Simulation summary

r2SCAN meta-GGA run on AgVF6 (R-3), neutral F vacancy, 32-atom cell finished: average outward displacement of the defect's nearest neighbors = 0.379 Å, largest displacement magnitude among host-lattice atoms = 0.619 Å
r2SCAN meta-GGA run on TaW8Mo3 (C2/m), neutral Ta-on-Mo antisite (next to 2 Mo and 6 W), 36-atom cell finished: average outward displacement of the defect's nearest neighbors = 0.020 Å, largest displacement magnitude among host-lattice atoms = 0.021 Å
r2SCAN meta-GGA run on Zn6SeTe5 (Cm, No. 8), neutral vacant Zn site (site 3 of 6), calculated in a cell of 36 atoms finished: average outward displacement of the defect's nearest neighbors = -0.110 Å, largest displacement magnitude among host-lattice atoms = 0.206 Å
r2SCAN meta-GGA run on W2RuCuAl4 (Pmm2, No. 25), neutral Cu on the W site (14-fold site), calculated in a cell of 32 atoms finished: average outward displacement of the defect's nearest neighbors = -0.007 Å, largest displacement magnitude among host-lattice atoms = 0.103 Å
r2SCAN meta-GGA run on RuIr3 (Pm-3m, No. 221), neutral Ir on the Ru site, calculated in a cell of 32 atoms finished: average outward displacement of the defect's nearest neighbors = 0.009 Å, largest displacement magnitude among host-lattice atoms = 0.009 Å
r2SCAN meta-GGA run on LiLa4Ti3O12 (P-1, No. 2), neutral La on the Ti site (site 2 of 3), calculated in a cell of 40 atoms finished: average outward displacement of the defect's nearest neighbors = 0.297 Å, largest displacement magnitude among host-lattice atoms = 0.352 Å
r2SCAN meta-GGA run on CoSO4 (Pnma), neutral Co-on-S antisite, 48-atom cell (remark: not the ground state) finished: average outward displacement of the defect's nearest neighbors = 0.231 Å, largest displacement magnitude among host-lattice atoms = 0.381 Å
r2SCAN meta-GGA run on LuPtAl (Pnma, No. 62), neutral vacant Lu site, calculated in a cell of 24 atoms finished: average outward displacement of the defect's nearest neighbors = -0.003 Å, largest displacement magnitude among host-lattice atoms = 0.149 Å
r2SCAN meta-GGA run on Hf6PtSn (Pm-3), neutral Hf-on-Pt antisite, 32-atom cell finished: average outward displacement of the defect's nearest neighbors = 0.041 Å, largest displacement magnitude among host-lattice atoms = 0.048 Å
r2SCAN meta-GGA run on NaCaLuH6 (P-6), neutral Na-on-Lu antisite, 54-atom cell finished: average outward displacement of the defect's nearest neighbors = 0.255 Å, largest displacement magnitude among host-lattice atoms = 0.429 Å
r2SCAN meta-GGA run on Ga5AlPSb5 (P1, No. 1), neutral vacant Sb site (site 3 of 5), calculated in a cell of 24 atoms finished: average outward displacement of the defect's nearest neighbors = -0.289 Å, largest displacement magnitude among host-lattice atoms = 0.930 Å
r2SCAN meta-GGA run on In3Al5P6Sb2 (Cm, No. 8), neutral vacant In site (site 1 of 3), calculated in a cell of 48 atoms finished: average outward displacement of the defect's nearest neighbors = -0.239 Å, largest displacement magnitude among host-lattice atoms = 0.315 Å
DFT (PBEsol) run on MgTiO3 (magnesium titanate) (P-1, No. 2), neutral vacant O site (next to 2 Mg and 2 Ti), calculated in a cell of 30 atoms finished: average outward displacement of the defect's nearest neighbors = 0.044 Å, largest displacement magnitude among host-lattice atoms = 0.164 Å
r2SCAN meta-GGA run on Ba8AgAs5 (I-4, No. 82), neutral vacant Ba site (site 2 of 2), calculated in a cell of 28 atoms finished: average outward displacement of the defect's nearest neighbors = -0.017 Å, largest displacement magnitude among host-lattice atoms = 3.333 Å
r2SCAN meta-GGA run on NaBiTi2O6 (P4mm), neutral Ti vacancy, 40-atom cell finished: average outward displacement of the defect's nearest neighbors = -0.281 Å
r2SCAN meta-GGA run on Al4P2AsSb (Amm2, No. 38), neutral vacant P site, calculated in a cell of 48 atoms finished: average outward displacement of the defect's nearest neighbors = -0.071 Å, largest displacement magnitude among host-lattice atoms = 0.711 Å